First-principles data

With r2SCAN, we obtain for Sc₆Ni₂Pd in P3̄m1, no. 164 a bulk modulus of 91 GPa.
With r2SCAN, we obtain for CrIr₇ in Fm3̄m, no. 225 a bulk modulus of 345 GPa.
Calculations on magnesium indium selenide (MgIn₂Se₄) in Fd3̄m, no. 227 with r2SCAN+rVV10 yield a bulk modulus of 61 GPa.
With r2SCAN+rVV10, we obtain for sodium gadolinium sulfide (NaGdS₂) in R3̄m, no. 166 a bulk modulus of 50 GPa.